{"compound": "gas-phase dissociative ionization e⁻ + EtCpH → C5H5⁺ (SMILES [C]1=CC=CC1) + C2H5 + 2 e⁻", "system": "parent molecule: 1-ethylcyclopentadiene", "method": "ωB97M-V//ωB97X-D3(BJ)", "remark": "a ground state's spin is unsure", "E_th (thermochemical, 0 K) [eV]": 12.78}
{"compound": "dissociation of Al(CH3CH(CH3)O)I2* into AlI2* and CH3CH(CH3)O* on Al-terminated γ-TiAl(110)", "method": "optB88-vdW//rev-vdW-DF2", "remark": "this method puts whole depositions too far uphill", "energy of reaction with all species adsorbed separately [eV]": 0.38}
{"compound": "Ge substituting for S in free-standing monolayer 2H-MoS2", "method": "HSE06 hybrid DFT", "remark": "such values missed their lab check", "trap level E_t − E_v (+/0) [eV]": 0.20, "trap depth E_c − E_t (+/0) [eV]": 2.02, "absolute (+1/0) transition level (vacuum level = 0) [eV]": -6.18, "trap level E_t − E_v (0/−) [eV]": 1.34, "trap depth E_c − E_t (0/−) [eV]": 0.89, "absolute (0/-1) transition level (vacuum level = 0) [eV]": -5.04}
{"compound": "amorphous InGaZnO4 of low density (5.24 g/cm³)", "system": "O atom (bonded to 1 In and 2 Ga; 2.91 Å from the defect) at interstitial H (charge +1; as a hydroxyl; nearest metals Zn at 2.4 Å, In at 2.5 Å, In at 2.7 Å, In at 2.7 Å and Zn at 3.6 Å)", "method": "HSE06 on r2SCAN geometries", "remark": "such values missed their lab check; a learned potential made the glass", "NQCC C_Q for ¹⁷O [MHz]": 5.20}
{"compound": "gas-phase reaction Rh(Me-amd)(CO)2 + H2 → RhH(CO)2 + HMe-amd", "system": "Me-amd: N,N'-dimethylacetamidinato", "method": "transition-state theory on CCSD(T)//PBE0-D3(BJ)", "remark": "not checked against measurements; the saddle lies below the separated products; a lower saddle may have been missed; oxidative addition wasn't searched", "log10 k_eff (s⁻¹) per molecule at 100 Pa co-reactant pressure and 200 °C": -5.3, "log10 k_eff (s⁻¹) per molecule at 100 Pa co-reactant pressure and 300 °C": -3.7, "log10 k_eff (s⁻¹) per molecule at 100 Pa co-reactant pressure and 400 °C": -2.6}
{"compound": "gaseous SnH3(tBu)", "system": "name: (tert-butyl)trihydridotin", "method": "CCSD(T)//ωB97X-D3(BJ)", "remark": "not checked against measurements", "vertical ionization potential [eV]": 9.29, "adiabatic ionization energy [eV]": 8.37}
{"compound": "amorphous phase of In-Ga-Zn-O with 5:1:6 cation stoichiometry", "system": "interstitial H (charge 0; as H on metal; nearest metals Zn at 1.6 Å, Zn at 1.8 Å, Zn at 2.4 Å, Zn at 3.2 Å and Zn at 3.3 Å)", "method": "r2SCAN meta-GGA", "remark": "not checked against measurements; a learned potential made the glass; the structure isn't a minimum in HSE06; this form is never the stable one in HSE06", "overall ESR hyperfine broadening from In, Ga and H nuclei (standard deviation σ) [mT]": 8.2, "overall ESR hyperfine broadening from In, Ga and H nuclei (standard deviation σ, single dominant nucleus excluded) [mT]": 6.0, "spin PR (fraction of the ~160-atom supercell)": 0.056}
{"compound": "NH adsorbed on Ru(0001)", "method": "r2SCAN+rVV10//rev-vdW-DF2", "remark": "the same calculation in rev-vdW-DF2 missed its lab check", "formation energy ΔE_f with respect to gaseous NH3 and H2 [eV]": -0.86}